Calculated properties

[vdW-DF3-opt2] Hf2WAu (space group P4/mmm): c13 = 133.5 GPa, c33 = 202.0 GPa, c44 = 69.59 GPa, VRH Poisson's ratio = 0.347, v_L (polycrystal) = 3.840 km/s, S-wave velocity of the polycrystalline material = 1.858 km/s
[r2SCAN+rVV10] VRuCoSi3 (space group R3m, No. 160), +1% biaxial strain in the (0001) plane: density of states N(E) averaged over approximately E_F ± 0.2 eV = 0.680 states/eV per atom, average in-plane stress (tensile positive) = 3.071 GPa
[LMBJ] Rb2AuH5 (space group I4mm, No. 107), +3.6% biaxial strain in the (001) plane, other dimensions held: calculated band gap = 2.88 eV
[DFT (r2SCAN)] In5AlP4Sb2 (space group P3m1, No. 156), -1.5% uniaxial strain along [1-100]: frequency of the lowest Γ-point optical mode (negative values denote imaginary frequencies) = 26.18 1/cm
[hybrid DFT (HSE06)] Hf2TiPt9 (space group P-3m1, No. 164), -1.5% biaxial strain in the (0001) plane: density of states N(E) averaged over approximately E_F ± 0.4 eV = 0.279 states/eV per atom, energy difference ΔE with respect to the unstrained lattice = 11.45 meV atom⁻¹, average in-plane stress (tensile positive) = -8.144 GPa
[DFT-PBEsol] TiAu5 (space group Cmmm, No. 65): atomic volume = 16.8 Å³/atom
[r2SCAN+D4+SOC] Sr2HgAs2 (space group Cmc21, No. 36): calculated band gap = 0.37 eV
[rev-vdW-DF2] Ni2B (space group I4/mcm): density of states N(E) averaged over approximately E_F ± 0.2 eV = 0.607 states/eV per atom
[DFT-PBEsol] CsTiO6Cl (space group P312, No. 149), -2.4% biaxial strain in the (0001) plane: calculated band gap = 1.39 eV
[DFT-PBEsol] Pb5CdS5Se (space group P3m1), +2% uniaxial strain along [0001]: energy difference ΔE with respect to the unstrained lattice = 1.710 meV atom⁻¹, σ (uniaxial, tension positive) = 1.111 GPa
[DFT (r2SCAN)] YPd2P2 (space group P4/mmm, No. 123): ΔE_f = -0.96 eV/atom
[PET-OMat-S (machine-learned potential)] Ca2RuGaN (space group P4/mmm, No. 123): ΔE_f = -0.52 eV/atom